First-principles data

## tetragonal SrTiO3 (I4/mcm), Al on Ti's site next to F on O's site, charge +1, spin 1/2, on the O site with 4 Sr and 2 Ti at a mean 2.49 Å, about C1 symmetry, nucleus: Sr with 11 O at 2.68 to 2.82 Å and 1 F at 2.94 Å, 2.72 Å from the atom with the most spin
HSE06 results
remark: some of the distortion may be the host's own; the isotropic part lacks core polarization
⁸⁷Sr principal hyperfine coupling constant of smallest magnitude: 4.89 MHz
principal HFCC A(⁸⁷Sr), intermediate in magnitude: 5.42 MHz
largest-magnitude principal value of the ⁸⁷Sr hyperfine tensor: 6.28 MHz